{"compound": "lithium silver bromide Li2AgBr3", "space_group": "C2/m", "method": "SevenNet-0+D3(BJ) (machine-learned potential)", "cell volume per atom [Å³/atom]": 21.2}
{"compound": "tin silicide Sn2Si3", "space_group": "Cm", "method": "r²SCAN", "remark": "doubtful: the gap is so narrow that the bands may be crossed or inverted", "calculated VBM–CBM gap [eV]": 0.10}
{"compound": "Mg4SeTe3", "space_group": "P3m1", "method": "SevenNet-l3i5 (machine-learned potential)", "ΔEf [eV per atom]": -0.96}
{"compound": "Fe3Pt2Mn", "space_group": "P4/mmm", "method": "PBEsol", "remark": "doubtful", "magnetic moment per atom [Bohr magnetons per atom]": 2.02}